r2SCAN-D4//ωB97X-D3(BJ) run on gas-phase DI channel e⁻ + TiCl4(PH3) → 2e⁻ + TiCl3(PH3)⁺ + Cl (remark: not checked against measurements) finished: thermochemical onset at 0 K = 10.81 eV
r2SCAN-D4//ωB97X-D3(BJ) run on electron-induced loss of a singly charged iodine cation from gas-phase AlBrI leaving neutral AlBr and 2 free electrons (remark: not checked against measurements) finished: thermochemical onset at 0 K = 12.32 eV